Compound & Space group & Case & Theory & Separation of the aluminum–arsenic neighbours most extended by the load at 0% applied tensile strain [Å] & Separation of the aluminum–arsenic neighbours most extended by the load at 1.2% applied tensile strain [Å] & Separation of the aluminum–arsenic neighbours most extended by the load at 3% applied tensile strain [Å] & Separation of the aluminum–arsenic neighbours most extended by the load at 6% applied tensile strain [Å] & Separation of the aluminum–arsenic neighbours most extended by the load at 9% applied tensile strain [Å] & Separation of the aluminum–arsenic neighbours most extended by the load at 12% applied tensile strain [Å] \\
\hline
aluminium arsenide & No. 216 & in uniaxial strain normal to (111), lateral lattice held & r2SCAN & 2.457 & 2.476 & 2.507 & 2.565 & 2.632 & 2.713 \\